Computed values

In experiments on Se (P3121), the density is 4.79 g/cm³ (metallic, 298 K) and a = 4.36, c = 4.96 Å (γ). Calculations on trigonal Se (space group P3121) with PBE yield a mass density of 4.442 g/cc, an average distance from each atom to its closest neighbor of 2.403 Å, a c of 5.046 Å and a Se-site bond length averaged over the 2 nearest neighbours of 2.403 Å.

With PBEsol, we obtain for Na₂TiCrO₆ (space group #123) a ΔH_f of -2.1 eV/atom.

Calculations on Co2SbAsS2 (space group P21) with revPBE yield a calculated band gap E_g of 0.5 eV.

Calculations on Mo₄S₃Te₅ (space group #6) (+3% biaxial strain parallel to (001)) with PBE0 yield a calculated smallest valence-to-conduction band gap at the same k-point of 2.031 eV.

Calculations on MgZnSiO₄ (space group #74) ([010] axis strained uniaxially by +1.2%) with PBE+D3(BJ) yield a calculated smallest valence-to-conduction band gap at the same k-point of 3.178 eV.

Calculations on CoAg (space group R-3m) (no spin) with PBEsol yield a relative energy (reference: run with ferromagnetic initial moments) of 297.9 meV per Co atom.

Calculations on a nanosheet of CaCdCl₄ with PET-OMat-S (machine-learned potential) (remark: without LO-TO splitting) yield a highest phonon wavenumber at q = 0 (without LO–TO splitting) of 261 cm^-1.

Calculations on Sn₂Pb₃Si₃ (space group #6) (ε_biax = -2.4% in the (001) plane, all other strains zero) with PBE yield an average distance from each atom to its closest neighbor of 2.562 Å, a shortest bond length from Si to its first coordination sphere of 2.330 Å and a maximum distance from Si to its first-shell neighbors of 2.731 Å.

With vdW-DF-cx, we obtain for Al₅PAs₄ (space group #160) (-0.5% biaxial strain parallel to (0001)) a calculated band gap E_g of 1.4 eV.

In the lab, Al0.5In0.5N (alloy, wurtzite, P63mc) shows an optical gap of 2.56 eV (film, sputtered on sapphire, degenerate n-type 10^20-10^21 cm-3, Burstein-Moss shifted). Calculations on InAlN₂ (space group #156) with revTPSS yield a calculated band gap E_g of 0.2 eV.

Calculations on Ba₂TiNbS₆ (space group #164) ([1-100] axis strained uniaxially by -0.8%) with PBEsol yield a volume of 22 Å³/atom.

With PET-OMAD-S (machine-learned potential), we obtain for tungsten triselenide (space group #191) a B_0 of 63 GPa.